DFT results

We ran LAK on r2SCAN geometries on an O atom (bonded to 1 In and 3 Zn; to 2 In and 2 Zn without the defect; 2.58 Å from the defect) at an O vacancy (charge +2; the missing O was bonded to 2 In and 2 Zn; nearest metals Zn at 2.3 Å, Zn at 2.3 Å, In at 2.7 Å, In at 3.0 Å and Zn at 3.0 Å) in amorphous indium zinc oxide with an atomic In:Zn ratio of 1:2 (remark: such values missed their lab check; a learned potential made the glass) and found that its ¹⁷O quadrupole coupling constant (C_Q) is 1.64 MHz.
We ran r2SCAN meta-GGA on an O atom (bonded to 1 Ga and 2 Zn; 3.20 Å from the defect) at an O vacancy (charge +2; the missing O was bonded to 1 Ga and 3 Zn; nearest metals Ga at 2.1 Å, Zn at 2.7 Å, Zn at 2.8 Å, Zn at 2.9 Å and Ga at 3.2 Å) in amorphous gallium zinc oxide with an atomic Ga:Zn ratio of 1:1 (remark: such values missed their lab check; a learned potential made the glass; includes a lasting rearrangement of the glass) and found that its ¹⁷O quadrupole coupling constant (C_Q) is 5.66 MHz and its quadrupolar asymmetry parameter η_Q is 0.26.
We ran LAK on r2SCAN geometries on an O atom (bonded to 3 Zn; to 1 In and 2 Zn without the defect; 2.44 Å from the defect) at an O vacancy (charge +2; the missing O was bonded to 1 In, 1 Ga and 2 Zn; nearest metals Ga at 2.2 Å, Zn at 2.2 Å, Zn at 2.3 Å, In at 2.5 Å and Zn at 2.9 Å) in amorphous 1:3:6 indium-gallium-zinc oxide (remark: such values missed their lab check; a learned potential made the glass) and found that its ¹⁷O quadrupole coupling constant (C_Q) is 2.72 MHz.
When an O atom (bonded to 4 Zn; 3.03 Å from the defect) at an O vacancy holding one H (charge +1; as H on metal; the missing O was bonded to 1 In and 3 Zn; nearest metals Zn at 2.0 Å, Zn at 2.1 Å, In at 2.4 Å, Zn at 2.8 Å and Zn at 3.4 Å) in amorphous indium zinc oxide with an atomic In:Zn ratio of 1:3 is calculated with r2SCAN meta-GGA (remark: such values missed their lab check; a learned potential made the glass), the ¹⁷O quadrupole coupling constant (C_Q) is -1.51 MHz and the quadrupolar asymmetry parameter η_Q is 0.33.
We ran HSE06 on r2SCAN geometries on an O atom (bonded to 4 In; 2.70 Å from the defect) at interstitial H (charge +1; as a hydroxyl; nearest metals In at 2.6 Å, In at 2.6 Å, In at 2.6 Å, In at 2.7 Å and In at 2.8 Å) in am-In2O3 (remark: such values missed their lab check; a learned potential made the glass) and found that its ¹⁷O quadrupole coupling constant (C_Q) is 1.94 MHz.
We ran HSE06 on r2SCAN geometries on an O atom (bonded to 2 Ga and 1 Zn; 3.47 Å from the defect) at an O vacancy holding one H (charge +1; as H on metal; the missing O was bonded to 1 In, 1 Ga and 1 Zn; nearest metals Ga at 1.9 Å, In at 2.1 Å, Zn at 2.2 Å, Ga at 3.5 Å and Zn at 3.6 Å) in amorphous 1:4:1 indium-gallium-zinc oxide (remark: such values missed their lab check; a learned potential made the glass) and found that its ¹⁷O quadrupole coupling constant (C_Q) is 5.24 MHz.
We ran r2SCAN with semicore states on an O atom (bonded to 1 In, 1 Ga and 1 Zn at 1.84 to 2.15 Å) in amorphous 5:1:6 indium-gallium-zinc oxide (melt-quench model no. 6, without defects) (remark: such values missed their lab check; a learned potential made the glass) and found that its ¹⁷O quadrupole coupling constant (C_Q) is 3.05 MHz.
We ran LAK on r2SCAN geometries on an O atom (bonded to 3 In and 1 Ga at 1.96 to 2.44 Å) in amorphous 4:1:1 indium-gallium-zinc oxide (melt-quench model no. 6, without defects) (remark: such values missed their lab check; a learned potential made the glass) and found that its ¹⁷O quadrupole coupling constant (C_Q) is 3.19 MHz.
We ran r2SCAN meta-GGA on an O atom (bonded to 1 Ga and 2 Zn; 2.44 Å from the defect) at interstitial H (charge -1; as a hydroxyl; nearest metals Zn at 2.4 Å, Zn at 2.5 Å, In at 2.6 Å, Ga at 2.9 Å and Ga at 3.3 Å) in amorphous 2:3:1 indium-gallium-zinc oxide (remark: such values missed their lab check; a learned potential made the glass; metals trap two of the electrons, and in HSE06 such forms are almost never as stable as charge +1; includes a lasting rearrangement of the glass) and found that its ¹⁷O quadrupole coupling constant (C_Q) is 4.23 MHz and its quadrupolar asymmetry parameter η_Q is 0.28.
We ran r2SCAN meta-GGA on an O atom (bonded to 2 In and 1 Zn; 3.15 Å from the defect) at an O vacancy holding two H (charge 0; as two H on metals; the missing O was bonded to 1 In and 2 Ga; nearest metals Ga at 2.1 Å, In at 2.1 Å, Ga at 2.4 Å, Ga at 3.2 Å and In at 3.7 Å) in amorphous 3:2:1 indium-gallium-zinc oxide (remark: such values missed their lab check; a learned potential made the glass) and found that its ¹⁷O quadrupole coupling constant (C_Q) is 5.03 MHz and its quadrupolar asymmetry parameter η_Q is 0.54.
We ran LAK on r2SCAN geometries on an O atom (bonded to 2 In and 2 Zn; 3.90 Å from the defect) at an O vacancy (charge 0; the missing O was bonded to 3 In; nearest metals In at 1.8 Å, In at 1.9 Å, In at 2.2 Å, Zn at 3.4 Å and Zn at 3.5 Å) in amorphous indium zinc oxide with an atomic In:Zn ratio of 5:1 (remark: such values missed their lab check; a learned potential made the glass; it may ionize in a larger cell; includes a lasting rearrangement of the glass) and found that its ¹⁷O quadrupole coupling constant (C_Q) is 3.23 MHz.
When an O atom (bonded to 3 Ga at 1.84 to 1.91 Å) in amorphous 1:2:1 indium-gallium-zinc oxide (melt-quench model no. 5, without defects) is calculated with r2SCAN with semicore states (remark: such values missed their lab check; a learned potential made the glass), the ¹⁷O quadrupole coupling constant (C_Q) is 4.31 MHz.
When an O atom (bonded to 1 Ga and 3 Zn; 2.97 Å from the defect) at interstitial H (charge -1; as H on metal; nearest metals Zn at 1.6 Å, Zn at 1.7 Å, Zn at 2.4 Å, Zn at 2.4 Å and Zn at 3.0 Å) in amorphous gallium zinc oxide with an atomic Ga:Zn ratio of 1:5 is calculated with HSE06 on r2SCAN geometries (remark: such values missed their lab check; a learned potential made the glass; usually not the lowest form at this charge), the ¹⁷O quadrupole coupling constant (C_Q) is -2.72 MHz.
We ran HSE06 on r2SCAN geometries on an O atom (bonded to 1 Ga and 3 Zn; 3.71 Å from the defect) at interstitial H (charge +1; as a hydroxyl; nearest metals Ga at 2.3 Å, Zn at 2.4 Å, Zn at 2.4 Å, Ga at 2.7 Å and Zn at 2.7 Å) in amorphous 1:3:2 indium-gallium-zinc oxide (remark: such values missed their lab check; a learned potential made the glass) and found that its ¹⁷O quadrupole coupling constant (C_Q) is 2.87 MHz.
We ran HSE06 on r2SCAN geometries on an O atom (bonded to 3 In; 2.64 Å from the defect) at interstitial H (charge -1; as a hydroxyl; nearest metals In at 2.6 Å, Zn at 2.8 Å, In at 2.8 Å, In at 2.9 Å and In at 3.0 Å) in amorphous 3:1:1 indium-gallium-zinc oxide (remark: such values missed their lab check; a learned potential made the glass; it may ionize in a larger cell; metals trap two of the electrons, and in HSE06 such forms are almost never as stable as charge +1; includes a lasting rearrangement of the glass) and found that its ¹⁷O quadrupole coupling constant (C_Q) is 6.01 MHz.
We ran r2SCAN with semicore states on an O atom (bonded to 1 In, 1 Ga and 2 Zn at 1.81 to 2.31 Å) in amorphous 2:1:3 indium-gallium-zinc oxide (melt-quench model no. 7, without defects) (remark: such values missed their lab check; a learned potential made the glass) and found that its ¹⁷O quadrupole coupling constant (C_Q) is 3.29 MHz.